Calculated properties

Task: estimate the r²SCAN+rVV10 result for a single Sb adatom at a densely packed step edge of Mo(110) (remark: the slab's magnetism may be an artefact).
Answer: first-neighbor distance to Mo at the foot of the step 2.78 Å, QTAIM charge at the foot of the step -0.50 e and absolute Hirshfeld spin magnetic moment at the base of the step 0.00 μB